First-principles data

DD-r2SCANH with spin-orbit coupling predicts that W$_{2}$O$_{3}$(BO$_{3}$)$_{2}$ (R32) has a calculated energy gap of 3.98 eV.